When Cu3K2RbSb2 in R-3m, No. 166 is calculated with DFT-PBEsol (remark: doubtful), the CBM effective mass is 0.32 m₀. When W5Nb3 in Im-3m, No. 229 is calculated with MACE-MPA-0 (machine-learned potential), the formation energy is -0.1 eV/atom. When NiLa4O8 in Cmmm, No. 65 (+1% axial strain along [001] at fixed cross-section) is calculated with DFT-PBEsol, the theoretical min. direct gap is 0.672 eV. We ran MACE-MPA-0+D3(BJ) (machine-learned potential) on C10H12P2O4 in P-1, No. 2 and found that its average volume per atom is 11 Å³/atom. We ran SCAN on Mg2PN3 in Cmc2_1, No. 36 ((100) in-plane biaxial strain of +2.4%, no out-of-plane cell relaxation) and found that its direction-averaged hole mass mh (harmonic mean) is 1.196 m₀. When MoCoSi in F-43m is calculated with DFT-PBEsol, the average volume per atom is 14 Å³/atom. We ran mBJ on Li8SnGeO8 in Amm2 (+1.5% shear strain between [010] and [001]) and found that its direction-averaged hole mass mh (harmonic mean) is 1.957 m₀. We ran WC on Ba2CdB2O6 in R-3m and found that its theoretical min. direct gap is 3.171 eV. We ran r²SCAN+rVV10+SOC on ZrTeClI in R3m, No. 160 and found that its CBM effective mass is 1.14 m₀. When Ga2MgGeO6 in R3, No. 146 is calculated with DFT-r2SCAN, the formation energy is -2.2 eV/atom. When RbCdCO3F in P-6m2 is calculated with DFT-r2SCAN, the formation energy is -1.9 eV/atom. When Cu4AgCo3 in Pmm2, No. 25 (in the Pt3AgCu4 lattice) is calculated with DFT-PBEsol, the mean nearest-neighbour distance is 2.530 Å and the mean bond length between the Co site and its 12 nearest neighbours is 2.646 Å.